First-principles data

When Cu2V2O7 (copper divanadate) [P-1, no. 2] is calculated with r2SCAN shifted to the HSE06 gap, the direct optical absorption onset E_onset at 1 μm⁻¹ is 3.52 eV, the theoretical optical absorption onset relative to E_g is 0.12 eV, the direct optical absorption onset E_onset at 10 μm⁻¹ is 3.74 eV, the direct-transition absorption coefficient α(589 nm) is 0.00 per μm and the ideal solar cell efficiency for a 0.5 μm thick absorber with direct absorption only is 1.1 %.